We ran r2SCAN+D3(BJ)-ATM on a neutral Vac(Ba) center (9-fold site) in Ba₂MgP₂ in Cmc2₁ (relative to the pure elements, supercell of 30 atoms) and found that its defect formation energy is 5.24 eV.
When a neutral O interstitial in KMnF4 in P21/c (24-atom cell, from the pure elements) is calculated with HSE (remark: doubtful: it includes the strain energy of another functional's geometry), the defect formation energy is 2.79 eV.
When a neutral As vacancy in LaRhNiSnAs in P4/nmm (30-atom cell, from the pure elements) is calculated with PET-MAD-S 1.6 (machine-learned potential), the defect formation energy is 3.67 eV.
We ran r²SCAN on a neutral Alᵢ center in InAl₅Sb₆ in P3m1 (relative to the pure elements, supercell of 48 atoms) and found that its defect formation energy is 2.68 eV.